Computed values

compound	space group	system	functional	remark	substitution energy [eV]
Y3Ir2AgIn3	P31m	Zn substituting for Ir, 1 in 6	DFT (r2SCAN)	-	0.45
cubic perovskite BaMoO3	Pm-3m	Ca substituting for Mo, 1 in 8	hybrid DFT (HSE06)	doubtful	-2.65
HfRh₆Ge₃P	P6̄m2	arsenic incorporated on the germanium sublattice, 1 in 9	DFT (r2SCAN)	-	0.14
Mg3Y3AgCuZn	P3	In substituting for Zn, 1 in 6	hybrid DFT (HSE06)	-	-0.55
ordered PtCoSi₀.₅Ge₀.₅	P4mm	aluminum incorporated on the silicon sublattice, 1 in 4	MACE-MPA-0 (machine-learned potential)	-	0.27
ordered Hf₁.₅Zr₁.₅Co₂Si₃	Amm2	nickel incorporated on the cobalt sublattice (site 2 of 2), 1 in 12	MACE-MPA-0 (machine-learned potential)	-	-0.16
In₅GaSe₆	P3m1	aluminum incorporated on the indium sublattice (site 2 of 5), 1 in 20	DFT (LDA)	doubtful: it includes the strain energy of another functional's geometry	-0.48
Sc6SiS5	C2/m	In substituting for Si, 1 in 4	DFT-PBEsol	-	1.79
orthorhombic CaGe₂O₅	-	silicon incorporated on the oxygen sublattice (site 3 of 4), 1 in 20	DFT-PBEsol	-	4.50
TaNi₅	Cmmm	hafnium incorporated on the tantalum sublattice, 1 in 6	PET-OMAD-S (machine-learned potential)	-	-0.28
ordered InGaS₁.₅Te₁.₅	-	phosphorus incorporated on the sulfur sublattice (site 1 of 3) in a sheet, 1 in 6	hybrid DFT (HSE06)	doubtful: it includes the strain energy of another functional's geometry	1.76
corundum-type indium sulfide	-	tellurium incorporated on the sulfur sublattice, 1 in 24	PET-OMat-S (machine-learned potential)	-	0.96